Q: What does LAK on r2SCAN geometries give for a Zn atom (bonded to 4 O; 3.76 Å from the defect) at an O vacancy holding one H (charge +1; as H on metal; the missing O was bonded to 1 In, 1 Ga and 2 Zn; nearest metals Ga at 1.9 Å, Zn at 2.1 Å, Zn at 2.5 Å, In at 2.6 Å and Ga at 3.5 Å) in amorphous InGaZnO4 (cooled at 3 K/ps) (remark: such values missed their lab check; a learned potential made the glass)?
A: The ⁶⁷Zn NMR quadrupolar coupling parameter C_Q is 28.0 MHz.